Calculated properties

With DFT (r2SCAN), we obtain for Niᵢ migration in bixbyite Sc₂O₃ (q = +2, unpaired electrons: 2) (remark: this method missed its lab check) a migration barrier (in all three dimensions) of 1.83 eV.
With hybrid DFT (HSE06), we obtain for the (100) facet of Li1 O2 Tb1 (Pnma, orthorhombic) (top layer O, then Li, from the bulk band edges) (remark: 4f levels left out) an electron affinity of 0.79 eV.
Calculations on the (310) facet of Al2 Ba2 Ca1 F14 Mg1 (C2/c, monoclinic) (top layer a half layer of F, then 3 F, a half layer of F and 2 F, from the bulk band edges) with DFT (r2SCAN) yield an electron affinity of 0.90 eV.
With DFT (r2SCAN), we obtain for the (111) surface of Sc6Ru7Al16 (Fm-3m) (ending in 3 Sc over 3 Al) a work function of 3.48 eV.
With r2SCAN with HSE06 band edges, we obtain for interstitial Hf in HfV2O7 (Pa-3) (in the growth that favours it most) (remark: further charges may be stable) a formation energy with Fermi level in mid gap of 0.62 eV.
With DFT (r2SCAN), we obtain for Oᵢ migration in diamond-cubic Si (q = 0) (remark: At the highest saddle the closed shell isn't the lowest electronic state) a migration barrier (in all three dimensions) of 2.62 eV.
Calculations on N on As's site next to S on As's site in zinc-blende GaAs (F-43m) with hybrid DFT (HSE06) (remark: the host may rearrange around N_As–S_As(-1)) yield a transition level above valence band (+1/-1) of 1.30 eV and a transition level below conduction band (+1/-1) of 0.05 eV.
With hybrid DFT (HSE06), we obtain for a Hg antisite on the S site in ordered Mg₀.₂₅Hg₀.₇₅S (P4̄3m, cubic) a transition level above valence band (+2/+1) of 1.34 eV, a transition level below conduction band (+2/+1) of 0.02 eV, a transition level above valence band (+1/0) of 1.37 eV and a transition level below conduction band (+1/0) of 0.00 eV.
With DFT (r2SCAN), we obtain for the (101) facet of Ag1 Al1 Mg2 S4 (I4̄2m, tetragonal) (top layer a half layer of Ag, then S, from the bulk band edges) an ionization energy of 6.18 eV.
Calculations on V on Cu's site in AgCuInGaTe4 (I-4) (in the growth that favours it most) with r2SCAN+rVV10 with HSE06 band edges yield a formation energy with Fermi level in mid gap of 1.27 eV.
Calculations on a pair made of Ba at the Hf position and a Li interstitial defect in m-HfO₂ with PBE0 yield a metastable transition level above valence band (0/-1) of 1.72 eV.
Calculations on MnTaSe4 (P2/m) with r2SCAN+rVV10 yield a layer net moment of 3.87 μB per formula unit, a layer thickness between outermost nuclei of 3.09 Å, a layer spacing in the crystal of 6.08 Å and a shortest contact between layers of 3.67 Å.
Calculations on a neutral S vacancy defect in Ag3 P1 S4 (Pmn2₁, orthorhombic) (2a position, fractional coordinates 0, 0.81, 0.15, sulfur-rich environment) with DFT (r2SCAN) yield a unrelaxed formation energy of 1.89 eV and a change of net moment of 0.0 μB.
Calculations on Cd on Ga's site next to a vacancy of Ga in wurtzite GaN (P63mc) with hybrid DFT (HSE06) (remark: Cd_Ga–v_Ga can rearrange into a lower defect) yield a transition level above valence band (-2/-3) of 2.14 eV and a transition level below conduction band (-2/-3) of 1.05 eV.
With DFT (r2SCAN), we obtain for the (010) surface of InAlN2 (Pna21) (ending in N over InAl, from the bulk band edges) an ionization energy of 5.94 eV.
With r2SCAN+rVV10 with HSE06 band edges, we obtain for a native Sb interstitial in S3 Sb1 Y1 (P2₁/m, monoclinic) (under the most favorable growth conditions for the defect) (remark: further charges may be stable) a formation energy with Fermi level in mid gap of 1.67 eV.